At the SevenNet-l3i5 (machine-learned potential) level, Sr2LaNbO6 in P4/mmm shows an atomic volume of 16.4 Å3/atom. According to MACE-MPA-0 (machine-learned potential), tetragonal CdHgSTe in P-4m2, no. 115 (remark: without LO-TO splitting) has a highest-frequency Γ mode without LO–TO splitting of 234 1/cm.